Crystal & Case & Method & Remark & Result \\
\hline
amorphous Si$_{3}$N$_{4}$ film surface with NH$_{2}$ and NH site densities of 4.3 and 4.3 nm⁻², respectively & reaction [C4H10N]H* + HfCp(NMe2)3 → [C4H10N]Hf(C5H5)(NMe2)2* + HNMe2 (HfCp(NMe2)3 = (cyclopentadienyl)tris(dimethylamido)hafnium) at a full inhibitor layer of butylamine (bound by BuNH2 → C4H11N*; 1.7 per nm²), 1.16 nm² cell & r2SCAN+rVV10 & an unconfirmed saddle; one patch of a glass that a learned potential made; other bonds change too; the slab has a lower form & shorter reacting H-N distance at the transition state 1.25 Å; larger reactive H-N separation at the transition state 1.34 Å; shorter reacting Hf-N distance at the transition state 2.32 Å; larger reactive Hf-N separation at the transition state 2.35 Å \\
amorphous HfO2 with 6.7 OH per nm² & reaction O-H* + Hf(NEtMe)4 → O-Hf(NEtMe)3* + HNEtMe (Hf(NEtMe)4 = tetrakis(ethylmethylamido)hafnium) at a full inhibitor layer of trimethoxy(propyl)silane (bound by Si(nPr)(OMe)3 + H* → SiC5H13O2* + CH4O; 2.5 per nm²), less one molecule per cell,, 1.19 nm² cell & r2SCAN+rVV10 & one patch of a glass that a learned potential made & d(H–N) of the reacting pair at the TS 1.38 Å; d(Hf–O) of the reacting pair at the TS 2.23 Å; d(O–H) of the reacting pair at the TS 1.17 Å; d(Hf–N) of the reacting pair at the TS 2.20 Å \\